- Pbcn ZrO<sub>2</sub> (100) slab in vacuum (6 cation layers), indices based on a 5.0 × 5.6 × 5.2 Å unit cell, +1.5% in-plane biaxial strain, no adsorbates: r²SCAN+rVV10 (remark: not checked against measurements; the Pbcn crystal isn't quite a minimum) magnitude of the in-plane relative cation–anion displacement in the middle of the slab 0.022 Å, out-of-plane polar displacement of cations relative to anions at the film centre (magnitude) 0.000 Å